Simulation summary

Within r2SCAN+rVV10, SnTa2O6 (P-31m) is found to have a magnetic moment of 0.00 μB/atom. Ta2Os3IrZn2 (P-4m2) was studied in r²SCAN, where its magnetic moment equals 0.00 μB/atom. Within r2SCAN+rVV10, Bi3Sb (Im-3m) is found to have a magnetic moment of 0.00 μB/atom. Within r²SCAN, Pb4MgS5 (I4/m) is found to have a magnetic moment of 0.00 μB/atom. Pb2MnTeO6 (R3) was studied in r2SCAN+U, where its magnetic moment equals 0.00 μB/atom. Within r²SCAN, HfNb3Zn (I4mm) is found to have a magnetic moment of 0.00 μB/atom. Within r²SCAN, Sc2PdSi3 (Fmmm) is found to have a magnetic moment of 0.00 μB/atom. Within r2SCAN+U, CuPdO3 (C2/m) is found to have a magnetic moment of 0.00 μB/atom. Within HSEsol, BaSr5Zn6(CN2)12 (C222) is found to have a magnetic moment of 0.00 μB/atom. Na2CaNb3N6 (C2/m) was studied in PBEsol, where its magnetic moment equals 0.00 μB/atom. Sr2LaY2Se4I2 (P3m1) was studied in r2SCAN+rVV10, where its magnetic moment equals 0.00 μB/atom. Within r²SCAN, Li3CaHf12N16 (Im-3m) is found to have a magnetic moment of 0.00 μB/atom. Pb2Se11 (P2_1) was studied in r2SCAN+rVV10, where its magnetic moment equals 0.00 μB/atom. Within r2SCAN+rVV10, Cd5SeS4 (R3m) is found to have a magnetic moment of 0.00 μB/atom. TaMo3O8 (P1) was studied in r²SCAN (remark: the magnetic order is undecided), where its magnetic moment equals 0.00 μB/atom. La2ThSi6CN10 (Cmm2) was studied in r²SCAN, where its magnetic moment equals 0.00 μB/atom. La2Si2ON4 (P2_1) was studied in PBEsol, where its magnetic moment equals 0.00 μB/atom. Pt4Cu3Ge (I4/mmm) was studied in r²SCAN, where its magnetic moment equals 0.00 μB/atom. Within PBEsol, Ni3InGa2 (P2_12_12_1) is found to have a magnetic moment of 0.00 μB/atom. Within PBEsol, SrTl4Te (Cmcm) is found to have a magnetic moment of 0.00 μB/atom. ZrWRe2N6 (Amm2) was studied in r²SCAN, where its magnetic moment equals 0.00 μB/atom. CdBi2 (Pa-3) was studied in r2SCAN+rVV10, where its magnetic moment equals 0.00 μB/atom. LaTaO4 (Pbca) was studied in r²SCAN, where its magnetic moment equals 0.00 μB/atom. Ti2TaGaH (P4/mmm) was studied in r²SCAN (remark: the magnetic order is undecided), where its magnetic moment equals 0.13 μB/atom.